DFT results

r²SCAN shifted to the HSE06 gap gives PbReO4Cl in Pmn21 a refractive index at 589 nm (along a) of 2.21, a refractive index at 589 nm (along b) of 2.21 and a refractive index at 589 nm (along c) of 2.16. r2SCAN meta-GGA predicts that LaCu2P2 (lanthanum copper phosphide) in P-3m1 has a wavelength (dip in reflectance) of 660 nm and a reflectance (dip in reflectance) of 32 %. r²SCAN+rVV10 gives C8H4N8Tl2 in C2/c a mean Bader charge (Tl) of 0.78 e, a mean Bader charge (C) of 0.24 e, a mean Bader charge (N) of -0.47 e and a mean Bader charge (H) of 0.07 e. r²SCAN+U predicts that Cs2KU2Si4O14 in P2/m has a field gradient Vzz (Cs) of -3.75 ×10²¹ V/m², a field gradient's asymmetry (Cs) of 0.25, a quadrupole coupling size (Cs) of 0.311 MHz, a highest NQR line (Cs) of 0.066 MHz, a field gradient Vzz (K) of 1.33 ×10²¹ V/m² and a field gradient's asymmetry (K) of 0.04. r2SCAN meta-GGA gives the Sc-Hf-Rh compound ScHf5Rh6 in Cmmm a states at Fermi level with spin-orbit coupling of 0.83 per eV per atom and a cohesive energy with spin-orbit coupling of 6.39 eV/atom. r²SCAN+rVV10 predicts that Ba2MgGa2As4 in C2/m has a mean Bader basin volume (Ba) of 27.5 Å³, a mean Bader basin volume (Mg) of 6.8 Å³, a mean Bader basin volume (Ga) of 16.1 Å³ and a mean Bader basin volume (As) of 33.6 Å³. r2SCAN meta-GGA predicts that Y3IrIn3Ge2 (yttrium iridium indium germanide) in P-62m has a shear modulus of 59.8 GPa, a Young's modulus of 148 GPa, a Poisson ratio of 0.23, a density of 7.96 g/cm³, a hydrostatic bulk modulus of 92.1 GPa and a universal anisotropy index of 0.16. r²SCAN + SOC predicts that In2(HPO3)3 in P63/m has a valence spin splitting of 0.00 meV, a valence spin splitting coefficient α of 0.00 eV Å, a conduction spin splitting of 0.00 meV and a conduction spin splitting coefficient α of 0.00 eV Å.